Computed values

Task: estimate the r²SCAN result for a Ba substitutional on Al in alpha-Al₂O₃ in R3̄c (charge state -1, Ba relaxed off-center).
Answer: on-site force constant of Ba (softest direction) 15.6 eV/Å², on-site force constant of Ba (intermediate direction) 33.4 eV/Å² and on-site force constant of Ba (stiffest direction) 33.4 eV/Å²